Calculated properties

Formula	Symmetry	Functional	Remark	Energy per atom referenced to the I-42m atomic arrangement [meV per atom]
P4PdSn3	Pmm2	BEEF-vdW	doubtful: it includes the strain energy of another functional's geometry	39.06
GaInNa2Te4	Pmm2	r2SCAN	-	4.752
Ag3BiSe4	Amm2	SevenNet-0 (machine-learned potential)	-	-29.34
Be2CuScTe4	Aem2	PBEsol	-	1.205
Cu2GeHgS4	C2	CAM-B3LYP	doubtful: it includes the strain energy of another functional's geometry	14.25
Ag2ZnSnS4	C2	r2SCAN50	doubtful: it includes the strain energy of another functional's geometry	-23.49
BeCu2S4Si	Aem2	HSE06	-	-21.66
CsNbO4Rb2	I-4	MACE-MPA-0 (machine-learned potential)	-	14.74